DFT-PBEsol run on tetragonal Gd-Au-Sn compound Gd2Au2Sn [P4/mbm] finished: lattice constant a = 7.865 Å, lattice constant c = 3.764 Å, density = 11.80 g/cm³, mean distance to the nearest neighbour = 2.915 Å, shortest distance between two atoms = 2.809 Å
DFT-r2SCAN run on chalcopyrite AgGaSe2 [I-42d], Ta substituting for Ag, 1 in 10 finished: lattice constant a = 5.971 Å, lattice constant c = 11.27 Å, mean distance from the doped site to its 4 nearest neighbours = 2.484 Å, change in volume per atom = 0.959 %
DFT-r2SCAN run on beta-gallium oxide [C2/m], point defect P(Ga) (6-fold site), 1 out of 16 finished: lattice constant a = 12.39 Å, lattice constant b = 3.051 Å, lattice constant c = 5.821 Å, mean distance from the doped site to its 6 nearest neighbours = 2.150 Å, change in volume per atom = 2.186 %
DFT-r2SCAN run on wurtz-kesterite Ag2ZnSiS4, point defect Hg(Zn), 1 out of 4 finished: lattice constant a = 6.477 Å, lattice constant b = 6.617 Å, lattice constant c = 10.20 Å, mean distance from the doped site to its 4 nearest neighbours = 2.543 Å, change in volume per atom = 1.815 %
DFT-r2SCAN run on orthorhombic Cd3SnS2TeSe [Pmm2] finished: lattice constant a = 4.071 Å, lattice constant b = 5.762 Å, lattice constant c = 8.139 Å, density = 6.320 g/cm³, mean distance to the nearest neighbour = 2.811 Å, mean distance from Se to its 6 nearest neighbours = 2.922 Å
DFT-r2SCAN run on orthorhombic Y-Au-Al compound Y4Au3Al [Pmm2] finished: lattice constant a = 3.775 Å, lattice constant b = 4.570 Å, lattice constant c = 11.17 Å
r2SCAN+rVV10 run on Pd2SeS3 [P21] finished: lattice constant a = 5.647 Å, lattice constant b = 5.547 Å, lattice constant c = 7.586 Å
DFT-r2SCAN run on monoclinic nickel metaborate [C2/c], point defect Br(O) (site 1 of 2), x_Br = 3.12% (remark: not the ground state) finished: lattice constant a = 9.414 Å, lattice constant b = 5.621 Å, lattice constant c = 4.472 Å, mean distance from the doped site to its 2 nearest neighbours = 2.010 Å, change in volume per atom = 5.459 %
DFT-r2SCAN run on tetragonal magnesium mercury telluride (MgHgTe2) [I-42d] finished: lattice constant a = 6.501 Å, lattice constant c = 13.10 Å
DFT-r2SCAN run on hexagonal Ca-Cu-Ga-Sn compound Ca3CuGa3Sn2 [P-62m] finished: lattice constant a = 7.261 Å, lattice constant c = 4.465 Å, density = 5.135 g/cm³, mean distance to the nearest neighbour = 2.843 Å, mean distance from Cu to its 9 nearest neighbours = 2.811 Å
DFT-r2SCAN run on tetragonal indium gallium aluminum antimonide (In2GaAlSb4) [P-4m2] finished: lattice constant a = 4.492 Å, lattice constant c = 12.72 Å
r2SCAN+rVV10 run on orthorhombic Mo2S3Te [Pmm2], point defect Bi(Mo) (site 4 of 4), 1 out of 8 finished: lattice constant a = 3.378 Å, lattice constant b = 12.86 Å, lattice constant c = 5.830 Å, mean distance from the doped site to its 6 nearest neighbours = 2.645 Å, change in volume per atom = 5.115 %
DFT-HSE06 run on B-vanadium pentoxide [C2/c], point defect C(O) (site 1 of 3), x_C = 5% finished: lattice constant a = 12.01 Å, lattice constant b = 4.671 Å, lattice constant c = 5.361 Å, mean distance from the doped site to its 2 nearest neighbours = 1.937 Å, change in volume per atom = 2.298 %
HSE06+D3 run on rhombohedral zinc telluride [R-3m] finished: lattice constant a = 4.302 Å, lattice constant c = 21.20 Å, density = 5.660 g/cm³, mean distance to the nearest neighbour = 2.648 Å, mean spacing of the layers = 7.066 Å [measured: ZnTe (F-43m): density = 5.72 g/cm³]
DFT-PBEsol run on Gd2Nb2PO7 [P1], middle pair finished: lattice constant a = 6.870 Å, lattice constant b = 6.920 Å, lattice constant c = 7.459 Å, shortest distance between the two P atoms = 2.123 Å
DFT-r2SCAN run on rhombohedral ScCuO2, point defect Pt(Cu), 1 out of 7 finished: lattice constant a = 3.202 Å, lattice constant c = 17.20 Å, mean distance from the doped site to its 2 nearest neighbours = 2.004 Å, change in volume per atom = 0.160 %
DFT-r2SCAN run on tetragonal tungsten ruthenium germanide (WRu3Ge2) [P4/mmm] finished: lattice constant a = 2.933 Å, lattice constant c = 9.721 Å, density = 12.55 g/cm³, mean distance to the nearest neighbour = 2.591 Å, mean distance from Ge to its 8 nearest neighbours = 2.570 Å
DFT-PBEsol run on CoSe2, (001) film, about 10 Å thick finished: lattice constant a = 6.755 Å, mean distance to the nearest neighbour = 2.277 Å, height between the outermost atoms = 7.193 Å
DFT-PBEsol run on trigonal SrSiV2O8 [P-3] finished: lattice constant a = 5.295 Å, lattice constant c = 6.571 Å, density = 3.596 g/cm³, mean distance to the nearest neighbour = 1.779 Å, mean distance from V to its 4 nearest neighbours = 1.707 Å
DFT-r2SCAN run on triclinic iron aluminum silicide (Fe3Al2Si3) [P-1], point defect Br(Si) (6-fold site), 1 out of 12 (remark: doubtful) finished: lattice constant a = 4.667 Å, lattice constant b = 6.282 Å, lattice constant c = 7.456 Å, change in volume per atom = 3.372 %
DFT-r2SCAN run on rhombohedral zirconium chromium selenide (Zr3CrSe6) [R-3], point defect Hf(Zr) (site 2 of 2), 1 out of 9 finished: lattice constant a = 6.495 Å, lattice constant c = 19.14 Å, mean distance from the doped site to its 6 nearest neighbours = 2.689 Å, change in volume per atom = -0.058 %
r2SCAN+D3(BJ) run on monoclinic TaWSSe3 [Cm], point defect P(Se) (site 1 of 6), 1 out of 12 finished: lattice constant a = 26.19 Å, lattice constant b = 3.347 Å, lattice constant c = 5.776 Å, mean distance from the doped site to its 3 nearest neighbours = 2.428 Å, change in volume per atom = -0.331 %
HSE06+D3 run on HfS3 [P21/m], Ru substituting for Hf, 1 in 8 finished: lattice constant a = 5.134 Å, lattice constant b = 3.533 Å, lattice constant c = 9.100 Å, mean distance from the doped site to its 8 nearest neighbours = 2.527 Å, change in volume per atom = -0.618 %
r2SCAN+rVV10 run on monoclinic tin monosulfide [P21/m] finished: lattice constant a = 4.252 Å, lattice constant b = 4.014 Å, lattice constant c = 5.974 Å